Fe₄NbSc (F-43m, #216) by r2SCAN meta-GGA => density ρ 7.107 g cm⁻³, average nearest-neighbor distance 2.602 angstrom, unit-cell edge length a 6.963 angstrom, mean distance between the iron site and the 6 closest atoms 2.462 angstrom
Hg₃CdZnSTe₄ (Cm, #8) by r2SCAN meta-GGA => density ρ 6.880 g cm⁻³, average nearest-neighbor distance 2.652 angstrom, unit-cell edge length a 23.27 angstrom, b 4.488 angstrom, cell parameter along the c axis 6.346 angstrom, β angle of the conventional unit cell 105.7 °
SrTe (F-43m) by r2SCAN meta-GGA => density ρ 3.453 g cm⁻³, average nearest-neighbor distance 3.227 angstrom, unit-cell edge length a 7.453 angstrom, minimum nearest-neighbour distance for Sr 3.227 angstrom; vs measured: SrTe (rock-salt, Fm-3m): density 4.83 g/cm³
pyrite PtN₂, +2.4% (001) biaxial strain by r2SCAN meta-GGA => density ρ 12.69 g cm⁻³, average nearest-neighbor distance 1.638 angstrom, shortest N–neighbor distance in the first coordination shell 1.416 angstrom, d_max from N to its first coordination shell 1.416 angstrom, strain component in the direction normal to (001) -0.555 %
ZnAgAu₂ (P4/mmm, #123), 6 GPa by r2SCAN meta-GGA => density ρ 14.87 g cm⁻³, average nearest-neighbor distance 2.714 angstrom
BaNbSbO6 (Cm) by r2SCAN meta-GGA => density ρ 5.201 g cm⁻³, average nearest-neighbor distance 1.986 angstrom, unit-cell edge length a 10.07 angstrom, b 3.952 angstrom, cell parameter along the c axis 7.886 angstrom, β angle of the conventional unit cell 114.2 °
BiSbS2O2 (Cmcm) by r2SCAN meta-GGA => density ρ 6.464 g cm⁻³, average nearest-neighbor distance 2.188 angstrom, unit-cell edge length a 5.489 angstrom, b 14.62 angstrom, cell parameter along the c axis 5.465 angstrom, mean interatomic distance between bismuth and its 4 nearest neighbouring atoms 2.424 angstrom
AlMnMo (I4mm, #107) by r2SCAN meta-GGA => density ρ 7.375 g cm⁻³, average nearest-neighbor distance 2.510 angstrom, unit-cell edge length a 2.956 angstrom, cell parameter along the c axis 9.167 angstrom, mean distance between the molybdenum site and the 13 closest atoms 2.730 angstrom